Calculated properties

r2SCAN run on PtPS (space group Pbcn), (100) surface finished: surface energy = 0.05 J/m²